First-principles data

Formula  Symmetry  Case  Method  Lattice parameter along the a axis [Å]  c-axis lattice parameter [Å]  ρ$_{calc}$ [g/cm³]  Average nearest-neighbour interatomic distance [Å]  Minimum first-shell distance around Cu [Å]  Longest Cu bond length in the first coordination shell [Å]  observed
T-La$_{2}$CuO$_{4}$  I4/mmm  under biaxial strain of +1% in the (001) plane  DFT-PBE  3.858  13.06  6.926  2.138  1.929  1.929  unstrained La2CuO4 (Cmce): density 7.03 g/cm³ (single crystal, annealed in N2); unstrained La2CuO4 (K2NiF4 type, I4/mmm): a = 3.79, c = 13.19 Å (oxygen excess delta, non-superconducting)